First-principles data

## Y2LaScSi4O14 (C2)
r2SCAN results
remark: doubtful: it includes the strain energy of another functional's geometry
ΔE_mix vs. C2 YScSi2O7 and C2 YLaSi2O7: 22.65 meV/atom

## Ti2CSi (Imm2), (100) surface, 4.4 Å film
PBEsol results
average DOS within approximately ±0.2 eV of the Fermi level: 0.915 states/eV per atom

## GaInO3 (Cm, no. 8)
PBE results
mean nearest-neighbour (NN) distance of indium for a coordination number of 4: 2.109 Å

## GaAlN2 (R-3m, no. 166)
PBE results
calculated Eg^dir: 2.535 eV

## arsenopyrite (FeAsS), (010) surface plane, 5.6 Å thick film
PET-OMat-S (machine-learned potential) results
surface energy per unit area: 1.04 J m-2

## TiSi (Cmmm, no. 65), Mg substitutional on Ti (Mg_Ti), 1 of 16 replaced
r2SCAN results
average DOS within approximately ±0.4 eV of the Fermi level: 0.549 states/eV per atom

## CdSn3O4 (Amm2), sheet, 2 layers
LDA results
remark: doubtful
electron affinity: 4.89 eV

## NbWO4, (010)-oriented slab, film thickness ca. 11 Å, Miller indices {110} referred to the underlying tetragonal lattice
PBE results
average DOS within approximately ±0.2 eV of the Fermi level: 0.479 states/eV per atom

## In2GaPAs2 (P1), neutral Ga vacancy (next to 4 As), 24-atom cell, from the pure elements
MACE-MPA-0 (machine-learned potential) results
E_f: 2.27 eV

## La2Pd4CdPb (P-3m1)
PET-MAD-S 1.6 (machine-learned potential) results
V/N: 22.2 A^3/atom

## In3Ga3Sb2As4 (Cm, no. 8)
PBEsol results
V/N: 27.4 A^3/atom

## Ba2RuTaO6 (Fm-3m, no. 225), Mo substitutional on Ta (Mo_Ta), 1 of 4 replaced
PBEsol results
unit-cell edge length a: 8.031 Å
⟨dNN⟩ (dopant site, 6-fold coordination): 1.968 Å
relative change in mean atomic volume: -0.646 %

## K2TaNbO6 (Fm-3m, no. 225), neutral Ta vacancy (V_Ta), 40-atom supercell, referenced to the pure elements
r2SCAN results
E_f: 18.98 eV

## In (Im-3m, no. 229), Cd on a lattice site (Cd_In), 1 of 32 replaced
r2SCAN results
remark: doubtful
average DOS within approximately ±0.4 eV of the Fermi level: 0.475 states/eV per atom

## LiH (Fm-3m), Ni substituting for Li, 6.25% Ni
PBE results
total spin moment per cell: 1 Bohr magnetons
largest atomic spin magnetic moment: 0.711 Bohr magnetons

## SnGeSe3S (P1, no. 1)
PBE+D3(BJ) results
V/N: 27.5 A^3/atom

## chalcopyrite CdSiAs2
r2SCAN results
V/N: 24.0 A^3/atom

## PbSi2 (P3m1), (11-20) surface, 4.2 Å film
PET-OMat-S (machine-learned potential) results
surface energy per unit area: 0.59 J m-2

## In2GaP3 (I-4m2, no. 119), (100) surface plane, 6.1 Å thick film
HSE06@PBE results
ionization energy: 5.61 eV

## CaFCl (P63/mmc, no. 194), neutral Ca vacancy (V_Ca), 24-site supercell
HSE06 results
calculated maximum bandgap in the neighbourhood of the Fermi energy: 6.777 eV
calculated energy gap between occupied and unoccupied states: 0.000 eV
total spin moment per cell: 2 Bohr magnetons
largest atomic spin magnetic moment: 0.247 Bohr magnetons

## HfZrTaSe6, neutral Se vacancy (V_Se) (next to 1 Hf and 2 Zr) in a sheet, 27-atom supercell, referenced to the pure elements
PBEsol results
E_f: 2.66 eV

## CuAl7 (C2/m, no. 12), neutral antisite Cu on the Al sublattice (Cu_Al) (site 3 of 4), 32-site supercell
PBEsol results
average displacement of first-nearest-neighbor atoms away from the defect site: -0.047 Å
max. displacement of host atoms: 0.085 Å

## rutile TiO2 (P42/mnm, no. 136), (110) surface plane, 6.5 Å thick film
LDA results
surface energy per unit area: 0.69 J m-2
observed: TiO2 (rutile, P42/mnm): mean surface energy 2.2 J/m² (anhydrous surface)

## HfZrO4 (Pc, no. 7), (010) surface plane, 5.3 Å thick film
RPBE results
ionization energy: 7.04 eV

## CdHg4S5 (Imm2), (100) surface, 6.2 Å film
LDA results
ionization energy: 5.83 eV

## YNiC2 (Amm2)
r2SCAN results
average DOS within approximately ±0.2 eV of the Fermi level: 0.282 states/eV per atom
average Fermi velocity: 3.925 10⁵ m/s

## HfO2 (Pca21), (100) surface, 5.2 Å film
HSE06@PBE results
calculated Eg^dir: 5.936 eV
observed: bulk HfO2 (phase not stated): smallest direct gap 5.9 eV

## VTeSe, Ta substitutional on vanadium (Ta_V) in a sheet, 25% Ta doping
PBE results
work function: 4.86 eV

## Sc2Bi2As3I3 (C2/m, no. 12)
LDA results
average DOS within approximately ±0.2 eV of the Fermi level: 0.182 states/eV per atom

## AlIn3Se4 (P1), sheet, 4 layers
r2SCAN+D4 results
remark: doubtful
ionization energy: 5.59 eV

## FePd (P63/mmc, no. 194)
MACE-MPA-0 (machine-learned potential) results
enthalpy of formation: 0.02 eV/atom

## Ta2Nb2C3 (R3m, no. 160), neutral Ta vacancy (V_Ta) (3-fold site), 28-atom supercell, referenced to the pure elements
PBEsol results
remark: doubtful: it includes the strain energy of another functional's geometry
E_f: 4.82 eV